Computed values

PBE0-D3(BJ)//ωB97X-D3(BJ) gives the reaction FeBr2(CO)4(g) + e⁻ → FeBr(CO)4⁺(g) + Br(g) + 2e⁻ (remark: not checked against measurements; a ground state's spin is unsure) a thermochemical reaction threshold ΔE(0 K) of 10.19 eV.
CCSD(T)//ωB97X-D3(BJ) gives Ag⁺ production in the gas phase through e⁻ + AgO → Ag⁺ + O + 2e⁻ (remark: not checked against measurements) a thermochemical reaction threshold ΔE(0 K) of 9.48 eV.
B2GP-PLYP-D3(BJ)//ωB97X-D3(BJ) predicts that the process e⁻ + WO(NH2) → WO + NH2⁻ (dissociative attachment, gas phase) (remark: not checked against measurements; a ground state's spin is unsure) has a thermochemical reaction threshold ΔE(0 K) of 3.23 eV.
B2GP-PLYP-D3(BJ)//ωB97X-D3(BJ) predicts that the ZrBr2 + O⁻ channel of DEA to gaseous ZrOBr2 (remark: not checked against measurements) has a thermochemical reaction threshold ΔE(0 K) of 6.34 eV.
ωB97M-V//ωB97X-D3(BJ) predicts that the gas-phase dissociative electron attachment e⁻ + Mo(Me-amd) → Mo⁻ + Me-amd (Me-amd: N,N'-dimethylacetamidinato) (remark: not checked against measurements) has a thermochemical reaction threshold ΔE(0 K) of 2.08 eV.
CCSD(T)//ωB97X-D3(BJ) gives Br⁻ formation from gaseous MoClBr by electron-induced ion-pair dissociation, leaving MoCl⁺ (remark: not checked against measurements) a thermochemical reaction threshold ΔE(0 K) of 8.20 eV.
B2GP-PLYP-D3(BJ)//ωB97X-D3(BJ) gives the reaction IrBr2(g) + e⁻ → IrBr⁺(g) + Br(g) + 2e⁻ (remark: not checked against measurements) a thermochemical reaction threshold ΔE(0 K) of 12.23 eV.
B2GP-PLYP-D3(BJ)//ωB97X-D3(BJ) predicts that the gas-phase ion-pair formation e⁻ + MeCN → CH2CN⁺ + H⁻ + e⁻ (parent molecule: acetonitrile) (remark: not checked against measurements) has a thermochemical reaction threshold ΔE(0 K) of 13.72 eV.